First-principles data

r²SCAN+rVV10 predicts that a TiSi2 (111) [Fddd]/monoclinic Al2O3 (100) stack (remark: this method failed a lab check: work of separation) has a separation work of 0.356 J m-2.